Computed values

formula & symmetry & case & method & remark & total magnetic moment per atom [μB/atom] & lab value \\
\hline
Gd2Ag2In & P4/mbm & on the lattice of Gd2Ni2In & DFT (PBEsol) & - & 2.9 & - \\
In2Co2Ir2ZrHf & P-4m2 & -2.4% biaxial strain in the (001) plane, other dimensions held & DFT (PBEsol) & - & 0.2 & - \\
RhCoNaF6 & P312 & on the lattice of AgCoRhF6 & DFT (PBEsol) & - & 0.3 & - \\
PbAgSm & P6_3mc & - & TM & - & 1.9 & - \\
FeB & Cmcm & +0.5% uniaxial strain along [010] & r2SCAN-L & - & 0.7 & unstrained FeB (Pnma): saturation moment per atom = 0.56 μB (extrapolated to 0 K) \\
CrV2Tl3O6 & C2/m & - & DFT (r2SCAN) & - & 0.6 & - \\
hexagonal Gd2O3 & P-3m1 & +0.5% biaxial strain in the (10-10) plane & DFT (PBEsol) & - & 2.8 & - \\
U2Ir2In & P4/mbm & - & rev-vdW-DF2+SOC & - & 0.2 & - \\
MnAu2Sn & Fm-3m & -0.75% uniaxial strain along [111] & DFT (PBEsol) & - & 1.0 & - \\
Cu5Ru4Co3 & P3m1 & - & rVV10 & - & 0.4 & - \\
Pt3Au3NiSn & Amm2 & - & DFT (PBEsol) & - & 0.0 & - \\
TiFe4Al8 & I4/mmm & at 5 GPa & r2SCAN+rVV10 & doubtful & 0.4 & - \\
MnPdPt2Ni2 & P2/m & on the lattice of MnFePt2Ni2 & DFT (PBEsol) & - & 0.0 & - \\
Pd6Pt2Fe & C2/m & - & DFT (LDA) & - & 0.5 & - \\
CrMn2GeS6 & R3 & - & hybrid DFT (HSE06) & - & 1.1 & - \\
MnTl2F6 & P-3m1 & - & hybrid DFT (HSE06) & - & 0.3 & - \\
Magnéli phase V9O17 & - & -0.75% biaxial strain in the (001) plane & DFT (r2SCAN) & - & 0.4 & - \\
Mg3Tm & Pm-3m & on the lattice of TmIn3 & hybrid DFT (HSE06) & - & 0.2 & - \\
Cu2Ni3Ag & P-3m1 & - & DFT (PBEsol) & - & 0.1 & - \\
CoRhScGe & F-43m & at 15 GPa & DFT (LDA) & - & 0.2 & - \\
Ni2TaZrSi4 & P4mm & - & DFT (PBEsol) & - & 0.0 & - \\
HgEu & Pm-3m & - & DFT (PBEsol) & - & 3.5 & - \\
BaMnOsO6 & P312 & - & DFT (PBEsol) & - & 0.3 & - \\
Al2PtNiCo3Ti3 & Cm & - & DFT (PBEsol) & - & 0.1 & - \\
Mn3CoNi4 & P4/mmm & +3% biaxial strain in the (001) plane & DFT (r2SCAN) & - & 1.9 & - \\
CrCo8 & I4/mmm & - & DFT (r2SCAN) & - & 1.9 & - \\
Mn2ThSi2 & I4/mmm & spins up-up-down & HSEsol & - & 0.3 & - \\
Sc2FeZn4Ge2 & I4/mmm & on the lattice of Sc2FeAl4Ge2 & DFT (r2SCAN) & - & 0.3 & - \\
Fe3N2 & R-3c & spins 120° order & AM05 & - & 0.0 & - \\
Mn2BaF6 & P-31m & - & DFT (r2SCAN) & - & 1.1 & - \\
α-Fe2O3 & R-3c & - & DFT (PBEsol) & - & 0.4 & saturation moment per atom = 0.002 μB (α (hematite), in a saturating field, along perpendicular to [111], weak ferromagnetic moment of canted antiferromagnet) \\
Ti2ZrMoSe8 & C2/m & -1.5% biaxial strain in the (100) plane & rVV10 & - & 0.1 & - \\